* Ag4Zn2Si2Se7S in P1: PBEsol mean Se–neighbor distance (4 nearest neighbors) 2.492 Å
* Au2Al2Se3S in P1: r2SCAN mean Se–neighbor distance (4 nearest neighbors) 2.521 Å
* Mg2Cd4SeSTe4 in C2: PBEsol mean Se–neighbor distance (4 nearest neighbors) 2.693 Å, mean S–neighbor distance (4 nearest neighbors) 2.591 Å
* Mg2Cd3Se2S3 in Cm: PBEsol mean Se–neighbor distance (4 nearest neighbors) 2.598 Å, mean S–neighbor distance (4 nearest neighbors) 2.499 Å
* CdHg3Se2STe in Cm: r2SCAN mean Se–neighbor distance (4 nearest neighbors) 2.686 Å, mean S–neighbor distance (4 nearest neighbors) 2.596 Å
* Hg4Se3S in Amm2: r2SCAN mean Se–neighbor distance (4 nearest neighbors) 2.679 Å
* Hg3STeSe in Cc: r2SCAN mean Se–neighbor distance (4 nearest neighbors) 2.689 Å, mean Te–neighbor distance (4 nearest neighbors) 2.823 Å
* CdHgZn2Te3Se in Cm: HSE06 mean Se–neighbor distance (4 nearest neighbors) 2.617 Å, mean Te–neighbor distance (4 nearest neighbors) 2.741 Å
* Cu3AsSe2S2 in Cmm2: r2SCAN mean Se–neighbor distance (4 nearest neighbors) 2.407 Å
* AgHg2GaSe3S in Cm: r2SCAN mean Se–neighbor distance (4 nearest neighbors) 2.609 Å, mean S–neighbor distance (4 nearest neighbors) 2.501 Å
* LiAgAl2Te3Se in Cm: HSE06 mean Se–neighbor distance (4 nearest neighbors) 2.521 Å, mean Te–neighbor distance (4 nearest neighbors) 2.698 Å
* MgZn3Se2STe in Pm: r2SCAN mean Se–neighbor distance (4 nearest neighbors) 2.498 Å, mean S–neighbor distance (4 nearest neighbors) 2.418 Å
* Cu2Ga2SeS3 in C2: HSE06 mean Se–neighbor distance (4 nearest neighbors) 2.425 Å, mean S–neighbor distance (4 nearest neighbors) 2.313 Å
* Mg4Cd2TeSe5 in P1: r2SCAN mean Se–neighbor distance (4 nearest neighbors) 2.610 Å
* Ag2CdSnSe4 in Pm: r2SCAN mean Se–neighbor distance (4 nearest neighbors) 2.644 Å
* ScGe2SbSeS4 in Cm: HSE06 mean Se–neighbor distance (4 nearest neighbors) 2.764 Å, mean S–neighbor distance (4 nearest neighbors) 2.669 Å
* Ag2CdGeS2TeSe in P1: HSE06 mean Se–neighbor distance (4 nearest neighbors) 2.611 Å
* Na2InAlSe2S2 in C2: r2SCAN mean Se–neighbor distance (4 nearest neighbors) 2.685 Å, mean S–neighbor distance (4 nearest neighbors) 2.581 Å
* SiSeSF5 in Cm: r²SCAN+D3(BJ) mean Se–neighbor distance (4 nearest neighbors) 2.424 Å, mean S–neighbor distance (4 nearest neighbors) 2.470 Å
* CdZn3Se3Te in Cm: HSE06 mean Se–neighbor distance (4 nearest neighbors) 2.536 Å
* Fr2Na2TeSe in Imma: r2SCAN mean Se–neighbor distance (4 nearest neighbors) 2.978 Å
* Cs4Na2Li2Te3Se in Fmm2: r2SCAN mean Se–neighbor distance (4 nearest neighbors) 2.858 Å
* ScGe2SbSe2S3 in Cm: HSE06 mean Se–neighbor distance (4 nearest neighbors) 2.736 Å, mean S–neighbor distance (4 nearest neighbors) 2.696 Å
* Cu2Ga4As2Se3S in C2: r2SCAN mean Se–neighbor distance (4 nearest neighbors) 2.436 Å, mean S–neighbor distance (4 nearest neighbors) 2.310 Å
* BeZnSe2 in Cm: r2SCAN mean Se–neighbor distance (4 nearest neighbors) 2.347 Å
* BeZnTeSe in Pmc21: r2SCAN mean Se–neighbor distance (4 nearest neighbors) 2.386 Å
* Cu2HgSnSe2STe in Cm: r2SCAN mean Se–neighbor distance (4 nearest neighbors) 2.546 Å, mean S–neighbor distance (4 nearest neighbors) 2.409 Å
* Mg2CdSe3 in Cc: r2SCAN mean Se–neighbor distance (4 nearest neighbors) 2.602 Å
* Ag4Au2TaNbSe4S4 in Pmm2: r2SCAN mean Se–neighbor distance (4 nearest neighbors) 2.591 Å
* Mg2Hg2Te3Se in Fmm2: HSE06 mean Se–neighbor distance (4 nearest neighbors) 2.655 Å
* CdHg4Se3Te2 in Cm: r2SCAN mean Se–neighbor distance (4 nearest neighbors) 2.692 Å
* Y2SeS2 in C2/m: r2SCAN mean Se–neighbor distance (4 nearest neighbors) 2.869 Å, mean S–neighbor distance (4 nearest neighbors) 2.746 Å